{"compound": "bare RuAl(110)", "system": "surface Ru atom (bonded to 6 Al and 4 Ru, and to Cl and Hf of the adsorbate; 0.2 Å above the adsorbate-free surface's top heavy atom) beside reacted HfCl4 (split into Cl3Hf (on Al and Ru) and Cl (on Al and Ru)), coverage 1.00 per nm²", "method": "RPBE ΔSCF on r2SCAN+rVV10 geometries", "remark": "its lab check passed, but had no case like this; other products may be lower", "Ru 3d5/2 BE shift from the substrate signal [eV]": 0.14}